Computed values

reactant complex of the gas-phase abstraction Rh(EtCp)(chd) + H → Rh(cyclo[C(CH2CH2)CHCHCHCH])(chd) + H2, doublet; chd: 1,3-cyclohexadiene / PW6B95-D3(BJ)//ωB97X-D3(BJ) (remark: not checked against measurements) / H_rel (298 K, separated reactants as zero): -107.7 kJ/mol
pre-reaction complex of the gas-phase insertion WOCl4 + SiCl2 → WO(SiCl3)Cl3, singlet spin state / PBE0-D3(BJ)//ωB97X-D3(BJ) (remark: not checked against measurements) / H_rel (298 K, separated reactants as zero): -39.6 kJ/mol
product complex of the gas-phase reaction Si(CH3)3(OCH3) + Si(OH)(NH2)3 → Si(CH3)3(OSi(NH2)3) + CH3OH, singlet; second reactant: a molecular model of a silanol on nitride; surface modeled: silicon nitride / r²SCAN-D4//ωB97X-D3(BJ) (remark: not checked against measurements) / H_rel (298 K, separated reactants as zero): -54.4 kJ/mol
reactant complex of the gas-phase abstraction Ru(cymene)(tmm) + OH → Ru(cyclo[C(CH(CH3)2)CHCHC(CH2)CHCH])(tmm) + H2O, doublet; cymene: p-cymene, tmm: trimethylenemethane / r²SCAN-D4//ωB97X-D3(BJ) (remark: not checked against measurements) / H_rel (298 K, separated reactants as zero): -156.8 kJ/mol
entrance-channel complex of the gas-phase MoO2Br2 + H2O2 → MoO2(OOH)Br + HBr protolysis, singlet spin state / ωB97M-V//ωB97X-D3(BJ) (remark: not checked against measurements) / H_rel (298 K, separated reactants as zero): -35.3 kJ/mol
reactant complex of the gas-phase reaction RuCp2 + Si(OH)4 → Ru(OSi(OH)3)Cp + CpH, singlet; second reactant: a molecular model of a silanol, in a model with no Si-H; surface modeled: silica / ωB97M-V//ωB97X-D3(BJ) (remark: not checked against measurements) / H_rel (298 K, separated reactants as zero): -33.9 kJ/mol
intermediate of the gas-phase oxidative addition Ru(acac)2(CO) + H2 → RuH2(acac)2(CO), singlet, with both the old and the new bonds; acac: acetylacetonate / ωB97M-V//ωB97X-D3(BJ) (remark: not checked against measurements) / H_rel (298 K, separated reactants as zero): -55.2 kJ/mol
entrance-channel complex of the gas-phase WOCl4 + HCOOH → WO(HCOO)Cl3 + HCl protolysis, singlet spin state / PW6B95-D3(BJ)//ωB97X-D3(BJ) (remark: not checked against measurements) / H_rel (298 K, separated reactants as zero): -65.2 kJ/mol
reactant complex of the gas-phase abstraction Ru(C2H5)Cp(CO)2 + H → Ru(C2H4)Cp(CO)2 + H2, spin multiplicity 2 / r²SCAN-D4//ωB97X-D3(BJ) (remark: not checked against measurements) / H_rel (298 K, separated reactants as zero): -1.6 kJ/mol
reactant-side complex (gas-phase oxidative addition, RhCl(CO)2 + CH3CH2I → Rh(C2H5)ClI(CO)2), singlet spin state / PBE0-D3(BJ)//ωB97X-D3(BJ) (remark: not checked against measurements) / H_rel (298 K, separated reactants as zero): -103.1 kJ/mol
reactant complex of the gas-phase oxygen transfer Ru(chd)(CO)2 + N2O → RuO(chd)(CO)2 + N2, singlet; chd: 1,3-cyclohexadiene / PW6B95-D3(BJ)//ωB97X-D3(BJ) (remark: not checked against measurements) / H_rel (298 K, separated reactants as zero): -50.2 kJ/mol
intermediate species in the vapor-phase ligand exchange of WO2Cl2 with BH3 producing WH(O)2Cl and BH2Cl, singlet, with both the reactant and the product bonds / PBE0-D3(BJ)//ωB97X-D3(BJ) (remark: not checked against measurements) / H_rel (298 K, separated reactants as zero): -56.9 kJ/mol
the reactant complex of the gas-phase oxygen transfer Ru(C6H6) + N2O → RuO(C6H6) + N2, triplet / ωB97M-V//ωB97X-D3(BJ) (ωB97X-V for some structures) (remark: not checked against measurements) / H_rel (298 K, separated reactants as zero): -73.4 kJ/mol
reactant complex of the gas-phase oxidative addition Ir(acac) + HI → IrH(acac)I, singlet; acac: acetylacetonate / r²SCAN-D4//ωB97X-D3(BJ) (remark: not checked against measurements) / H_rel (298 K, separated reactants as zero): -124.3 kJ/mol
pre-reaction complex of the gas-phase insertion NbF5 + SiCl2 → Nb(SiCl2F)F4, singlet spin state / ωB97M-V//ωB97X-D3(BJ) (remark: not checked against measurements) / H_rel (298 K, separated reactants as zero): -63.3 kJ/mol
product complex of the gas-phase reaction WF6 + Si(OH)(OSiH3)3 → W(OSi(OSiH3)3)F5 + HF, singlet; second reactant: a molecular model of a lone silanol; surface modeled: silica / ωB97M-V//ωB97X-D3(BJ) (remark: not checked against measurements) / H_rel (298 K, separated reactants as zero): -41.4 kJ/mol
the reactant complex of the gas-phase reaction Ru(acac)2(CO) + SiH3OH → RuH(OSiH3)(acac)2(CO), singlet; second reactant: a molecular model of a lone silanol, in its smallest model; surface modeled: silica; acac: acetylacetonate / PW6B95-D3(BJ)//ωB97X-D3(BJ) (remark: not checked against measurements) / H_rel (298 K, separated reactants as zero): -90.6 kJ/mol
entrance-channel complex of the gas-phase WCl5 + N2H4 → W(NH2NH)Cl4 + HCl protolysis, spin multiplicity 2 / PBE0-D3(BJ)//ωB97X-D3(BJ) (remark: not checked against measurements; strong spin-orbit coupling is left out) / H_rel (298 K, separated reactants as zero): -126.9 kJ/mol
reactant complex (RC) for the abstraction SiH3N(CH3)2(g) + Cl(g) → SiH3N(CH2)(CH3)(g) + HCl(g), spin multiplicity 2 / PBE0-D3(BJ)//ωB97X-D3(BJ) (remark: not checked against measurements) / H_rel (298 K, separated reactants as zero): -96.4 kJ/mol
an intermediate of the gas-phase ligand exchange MoI4 + AlCl3 → MoClI3 + AlCl2I, triplet, with both the old and the new bonds / r²SCAN-D4//ωB97X-D3(BJ) (remark: not checked against measurements) / H_rel (298 K, separated reactants as zero): -54.9 kJ/mol
pre-reactive complex for gas-phase ligand exchange between RhCl(PF3)2 and Zn(C2H5)2 to form Rh(C2H5)(PF3)2 and Zn(C2H5)Cl, singlet spin state / ωB97M-V//ωB97X-D3(BJ) (remark: not checked against measurements) / H_rel (298 K, separated reactants as zero): -88.2 kJ/mol
pre-reaction complex of the gas-phase insertion MoOF4 + SiF2 → MoO(SiF3)F3, singlet spin state / PBE0-D3(BJ)//ωB97X-D3(BJ) (remark: not checked against measurements) / H_rel (298 K, separated reactants as zero): -27.6 kJ/mol
the reactant complex of the gas-phase ligand exchange GaF3 + SiH3N(CH3)2 → Ga(N(CH3)2)F2 + SiH3F, singlet / PW6B95-D3(BJ)//ωB97X-D3(BJ) (remark: not checked against measurements) / H_rel (298 K, separated reactants as zero): -150.6 kJ/mol
intermediate species in the vapor-phase ligand exchange of NbCl5 with AlH(CH3)2 producing NbHCl4 and Al(CH3)2Cl, singlet, with both the reactant and the product bonds / PBE0-D3(BJ)//ωB97X-D3(BJ) (remark: not checked against measurements) / H_rel (298 K, separated reactants as zero): -140.2 kJ/mol
product complex (PC) for the ligand exchange AlF3(g) + SiCl4(g) → AlClF2(g) + SiCl3F(g), singlet spin state / PBE0-D3(BJ)//ωB97X-D3(BJ) (remark: not checked against measurements) / H_rel (298 K, separated reactants as zero): -74.8 kJ/mol
intermediate species in the vapor-phase ligand exchange of Ta(CH3O)5 with BH3 producing TaH(CH3O)4 and BH2OCH3, singlet, with both the reactant and the product bonds / r²SCAN-D4//ωB97X-D3(BJ) (remark: not checked against measurements) / H_rel (298 K, separated reactants as zero): -144.4 kJ/mol
reactant complex of the gas-phase ligand exchange Al(CH3)2Cl + Al(CH3)2Cl → Al(CH3)Cl2 + Al(CH3)3, singlet spin state / r²SCAN-D4//ωB97X-D3(BJ) (remark: not checked against measurements) / H_rel (298 K, separated reactants as zero): -130.4 kJ/mol
product complex (PC) for the ligand exchange ZnCl2(g) + AlH3(g) → ZnHCl(g) + AlH2Cl(g), singlet spin state / PBE0-D3(BJ)//ωB97X-D3(BJ) (remark: not checked against measurements) / H_rel (298 K, separated reactants as zero): -168.5 kJ/mol
reactant complex of the gas-phase abstraction Al(N(CH3)2)3 + OH → Al(CH3NCH2)(N(CH3)2)2 + H2O, spin multiplicity 2 / r²SCAN-D4//ωB97X-D3(BJ) (remark: not checked against measurements) / H_rel (298 K, separated reactants as zero): -320.9 kJ/mol
pre-reaction complex for the gas-phase abstraction reaction SnCl4 + SiH3 → SnCl3 + SiH3Cl, spin multiplicity 2 / PW6B95-D3(BJ)//ωB97X-D3(BJ) (remark: not checked against measurements) / H_rel (298 K, separated reactants as zero): -19.0 kJ/mol
exit-channel complex of the gas-phase SiCl3(CH2CH2CH3) + Si(NH2)4 → SiCl2(NH2)(CH2CH2CH3) + SiCl(NH2)3 reaction, singlet; second reactant: a molecular model of an amino group; surface modeled: silicon nitride / PW6B95-D3(BJ)//ωB97X-D3(BJ) (remark: not checked against measurements) / H_rel (298 K, separated reactants as zero): -42.0 kJ/mol
the product complex of the gas-phase ligand exchange Ir(CH2CHCH2)(CO)3 + SiH2Cl2 → IrCl(CO)3 + SiH2ClCH2CHCH2, singlet / ωB97M-V//ωB97X-D3(BJ) (remark: not checked against measurements) / H_rel (298 K, separated reactants as zero): -19.2 kJ/mol